We ran r²SCAN on Al<sub>8</sub>Au<sub>2</sub>Cu<sub>2</sub>Ca [#12] (remark: doubtful: the cell and its end members may not have kept one structure) and found that its energy of mixing from CaCu4Al8 and CaAu4Al8 in the I4/mmm structure is -20.45 meV/atom.